First-principles data

Within r²SCAN+rVV10, Fd-3m ZrMo2(111) on Pbcm PbO(100) (remark: this method failed a lab check: work of separation) is found to have an ideal work of separation (W$_{sep}$) of 1.71 J/m^2. Within r²SCAN+rVV10, YOF(0001) with a NdHg(100) overlayer is found to have a minimum distance across the interface d$_{min}$ of 2.42 Å and an interface dipole of 1.07 eV. Within r²SCAN+rVV10 with HSE06 band edges, the 2D heterostructure Mo$_x$W$_{1-x}$S$_2$ (x = 0.25)/HfSe$_2$ is found to have a barrier height for electrons going from HfSe$_2$ to Mo$_{0.25}$W$_{0.75}$S$_2$ of 0.819 eV. Within r²SCAN with HSE06 band edges, Mo$_3$Ge deposited on ZnO(10$\bar{1}$0) (remark: this method failed its lab check) is found to have an n-type Schottky barrier of -0.02 eV and a p-type Schottky barrier of 2.52 eV. Within r²SCAN+rVV10, Co(0001) in contact with GeO$_2$(100) (rutile type) (remark: the interface didn't stay intact; this method failed a lab check: a work of adhesion's change between two substrates) is found to have a separation work of 1.10 J/m^2, a work of adhesion (limited to the metal's work of cohesion) of 1.10 J/m^2 and an equilibrium wetting angle θ$_{eq}$ of 125 degrees. Within r²SCAN+rVV10, P6/mmm YSi2(10-10) on Pnma CaZrO3(010) (remark: this method failed a lab check: work of separation) is found to have an ideal work of separation (W$_{sep}$) of 1.19 J/m^2. Within r²SCAN+rVV10 with HSE06 band edges, FeNi$_3$(100) on a TlCl(100) substrate (remark: this method failed a lab check: a barrier's change between two metals on one substrate) is found to have an n-type Schottky barrier of 0.75 eV and a p-type Schottky barrier of 1.52 eV. P-4m2 InGaP2(100) [zincblende (110)] on P41212 SiO2(100) was studied in r²SCAN+rVV10, where its minimum distance across the interface d$_{min}$ equals 1.66 Å. a crystalline OsZn gate electrode on amorphous HfSiO$_4$ was studied in r2SCAN meta-GGA (remark: a learned potential made the glass), where its Φ$_m$,vac (separated metal slab) equals 4.880 eV and its unrelaxed W$_{sep}$ equals 0.735 J/m^2. Within dielectric-dependent PBE0, GaN with an amorphous Mg$_{0.6}$Y$_{0.4}$O$_{1.03}$N$_{0.11}$ overlayer (remark: a learned potential made the glass) is found to have a calculated insulator bandgap E$_g$ of 4.271 eV. the tetragonal BaTiO$_3$(110)/Sc$_2$Te$_3$(001) heterointerface was studied in r²SCAN+rVV10 with HSE06 band edges, where its barrier height for holes going from BaTiO$_3$ to Sc$_2$Te$_3$ equals -2.89 eV and its barrier height for electrons going from Sc$_2$Te$_3$ to BaTiO$_3$ equals 0.06 eV. TiNBr on GaTe was studied in r²SCAN+rVV10 with HSE06 band edges (remark: unreliable, as it has next to no gap; this method failed a lab check: barrier for holes), where its barrier height for holes going from GaTe to TiNBr equals 1.106 eV. Within dielectric-dependent PBE0, GaN with an amorphous Ta$_{0.7}$Y$_{0.3}$O$_{1.6}$N$_{0.4}$ overlayer (remark: a learned potential made the glass) is found to have a calculated insulator bandgap E$_g$ of 4.473 eV. 4H-SiC with an amorphous Pr$_{0.6}$Sc$_{0.4}$O$_{1.5}$ overlayer was studied in r²SCAN with hybrid band edges (remark: a learned potential made the glass; 4f levels left out), where its valence band offset (barrier for holes from 4H-SiC into Pr$_{0.6}$Sc$_{0.4}$O$_{1.5}$) equals 2.016 eV. Within r²SCAN with hybrid band edges, amorphous Ta0.7Si0.3O2.35 on InGaAs2 (remark: a learned potential made the glass; this method failed its lab check) is found to have a conduction band offset (Ta$_{0.7}$Si$_{0.3}$O$_{2.35}$ minus InGaAs$_2$) of 2.303 eV and a valence band offset (barrier for holes from InGaAs$_2$ into Ta$_{0.7}$Si$_{0.3}$O$_{2.35}$) of 3.362 eV. H in an interstitial site at the interface between ScSi(010) and the Si(001) substrate (1.69×10¹⁴ atoms/cm²) was studied in r2SCAN meta-GGA (remark: an idealized interface; this method failed its lab check), where its segregation energy from bulk Si equals -1.90 eV, its interface segregation energy with respect to a bulk-like site in ScSi equals 0.08 eV and its impurity energy in bulk ScSi relative to bulk silicon equals -1.98 eV. AlP(100) with a Bi$_2$MoO$_6$(100) overlayer was studied in r²SCAN+rVV10, where its minimum distance across the interface d$_{min}$ equals 1.68 Å and its interface dipole equals -0.78 eV. Within r²SCAN+rVV10, TiAlN$_2$(001) [rock salt (100)] with a Ta(100) overlayer is found to have an ideal work of separation (W$_{sep}$) of 3.23 J/m^2, a minimum distance across the interface d$_{min}$ of 2.34 Å and a work function difference (Ta minus TiAlN$_2$) of 2.36 eV. Within r²SCAN+rVV10 with HSE06 band edges, ScRh$_3$(100) on a MgSiAs$_2$(001) substrate (remark: this method failed a lab check: a barrier's change between two metals on one substrate) is found to have an n-type Schottky barrier of 0.86 eV and a p-type Schottky barrier of 0.90 eV. the ZnTe–Hg$_{0.0625}$Cd$_{0.75}$Mg$_{0.1875}$Se heterointerface on ZnTe(001) was studied in HSE06 with spin–orbit coupling, where its barrier height for electrons going from ZnTe to Hg$_{0.0625}$Cd$_{0.75}$Mg$_{0.1875}$Se equals -1.290 eV, its barrier height for holes going from ZnTe to Hg$_{0.0625}$Cd$_{0.75}$Mg$_{0.1875}$Se equals 0.912 eV, its calculated E$_g$(ZnTe) equals 1.989 eV and its calculated E$_g$(Hg$_{0.0625}$Cd$_{0.75}$Mg$_{0.1875}$Se) equals 1.611 eV. CoSi(111) with a β-MoTe$_2$(001) overlayer was studied in r²SCAN+rVV10, where its ideal work of separation (W$_{sep}$) equals 1.80 J/m^2, its minimum distance across the interface d$_{min}$ equals 2.35 Å and its work function difference (MoTe$_2$ minus CoSi) equals -0.07 eV. Hf2Pd on 3C-SiC(001) was studied in r²SCAN with HSE06 band edges (remark: this method failed its lab check), where its n-type Schottky barrier equals 0.22 eV and its p-type Schottky barrier equals 2.01 eV. Within r²SCAN+rVV10 with HSE06 band edges, tetragonal MoO$_2$(100) on an AgTaF$_6$(102) substrate (remark: this method failed a lab check: a barrier's change between two metals on one substrate) is found to have an n-type Schottky barrier of 2.81 eV and a p-type Schottky barrier of 2.39 eV. Within HSE06 with spin–orbit coupling, the In$_{0.625}$Ga$_{0.375}$As$_{0.1875}$P$_{0.8125}$–In$_{0.875}$Al$_{0.125}$As$_{0.0625}$P$_{0.9375}$ heterointerface on InP(001) is found to have a barrier height for electrons going from In$_{0.625}$Ga$_{0.375}$As$_{0.1875}$P$_{0.8125}$ to In$_{0.875}$Al$_{0.125}$As$_{0.0625}$P$_{0.9375}$ of 0.120 eV, a barrier height for holes going from In$_{0.625}$Ga$_{0.375}$As$_{0.1875}$P$_{0.8125}$ to In$_{0.875}$Al$_{0.125}$As$_{0.0625}$P$_{0.9375}$ of 0.202 eV, a calculated E$_g$(In$_{0.625}$Ga$_{0.375}$As$_{0.1875}$P$_{0.8125}$) of 1.192 eV and a calculated E$_g$(In$_{0.875}$Al$_{0.125}$As$_{0.0625}$P$_{0.9375}$) of 1.514 eV.